{"compound": "Re (rhenium)", "space_group": "P63/mmc, hexagonal", "method": "PBEsol + non-self-consistent spin-orbit coupling on rescaled r2SCAN geometries", "bulk density of states at the Fermi level [states/(eV atom)]": 0.667}